First-principles data

Calculations on the gas-phase ion-pair formation e⁻ + Zn(OH)(acac) → Zn(OH)⁺ + acac⁻ + e⁻ (acac: acetylacetonato) with PBE0-D3(BJ)//ωB97X-D3(BJ) (remark: not checked against measurements) yield a thermochemical threshold energy at 0 K of 10.03 eV.
With B2GP-PLYP-D3(BJ)//ωB97X-D3(BJ), we obtain for the gas-phase dissociative ionization e⁻ + Ti(NH2)(NMe2) → Ti(NMe2)⁺ + NH2 + 2 e⁻ (remark: not checked against measurements; a structure keeps a stray imaginary mode; an electronic state is unsure) a thermochemical threshold energy at 0 K of 9.99 eV.
Calculations on the gas-phase dissociative electron attachment e⁻ + ZnMe(dmae) → ZnMe⁻ + dmae (dmae: 2-dimethylaminoethoxo) with PBE0-D3(BJ)//ωB97X-D3(BJ) (remark: not checked against measurements) yield a thermochemical threshold energy at 0 K of 3.18 eV.
With r2SCAN-D4//ωB97X-D3(BJ), we obtain for the gas-phase ion-pair formation e⁻ + Rh(C4H6) → Rh⁻ + 1,3-C4H6⁺ + e⁻ (ligand: butadiene) (remark: not checked against measurements; an atom's spin-orbit lowering may be too small) a thermochemical threshold energy at 0 K of 9.85 eV.